{"compound": "Fr2Ag2ZrSe4", "space_group": "C222", "method": "r2SCAN+rVV10", "avg. Bader charge (Fr) [e]": 0.80, "avg. Bader charge (Ag) [e]": 0.20, "avg. Bader charge (Zr) [e]": 1.86, "avg. Bader charge (Se) [e]": -0.97}
{"compound": "Mg₅Ag₂In", "space_group": "I4/mcm", "method": "r²SCAN", "avg. Bader charge (Mg) [e]": 1.40, "avg. Bader charge (Ag) [e]": -2.18, "avg. Bader charge (In) [e]": -2.66}
{"compound": "NiAu₃Zn", "space_group": "Cmcm", "method": "r²SCAN", "avg. Bader charge (Ni) [e]": 0.28, "avg. Bader charge (Au) [e]": -0.32, "avg. Bader charge (Zn) [e]": 0.69}
{"compound": "Sr₂Cu₃GaGe₄", "space_group": "P4̄m2", "method": "r²SCAN", "avg. Bader charge (Sr) [e]": 1.37, "avg. Bader charge (Cu) [e]": -0.24, "avg. Bader charge (Ga) [e]": 0.14, "avg. Bader charge (Ge) [e]": -0.54}